crystal, case, method, remark, ion-clamped dielectric constant in the a direction, optical dielectric constant along the b axis, high-frequency dielectric constant along c
rock-salt MgO with 1 B for Mg and 1 N for O in 16 formula units, "lowest arrangement found, stress-free, space group Cm, pseudocubic axes a ≤ b ≤ c", PBEsol, the same calculation in PBEsol on the r2SCAN+rVV10 structure missed its lab check, 3.28, 3.25, 3.25